First-principles data

Q: What does rev-vdW-DF2//r²SCAN+rVV10 give for the reaction Ru(tmm)(CO)3 → Ru(tmm)(CO)2* + CO (Ru(tmm)(CO)3 = tricarbonyl(trimethylenemethane)ruthenium) on hydroxyl-covered hexagonal La<sub>2</sub>O<sub>3</sub>(0001) (OH coverage 10.0 nm⁻²) (A = 1.20 nm² per cell) (remark: r2SCAN+rVV10 missed its lab check on barriers; a lower path may exist; includes a rearrangement of the surface; other bonds change too; the slab has a lower form; the surface has many forms, and lower ones may exist)?
A: The activation barrier from the adsorbed state is 1.60 eV.